Simulation summary

4H-carborundum, point defect Mg_{C}, polytype 4H, neutral defect, Mg relaxed away from the quasi-cubic C position, resembling a vacancy–interstitial pair
functional: DFT-PBEsol
remark: from a small supercell, whose images affect the defect strongly
on-site force constant of Mg along the softest direction: 14.5 eV/Å²
intermediate principal on-site spring constant k_mid of magnesium: 21.2 eV/Å²
Mg self-force constant along the stiffest principal axis: 21.3 eV/Å²